Calculated properties

Compound & Space group & Functional & Mean nearest-neighbour distance of Nb [Å] \\
\hline
Nb3S2O2 & Pm, No. 6 & DFT-PBE & 2.140 \\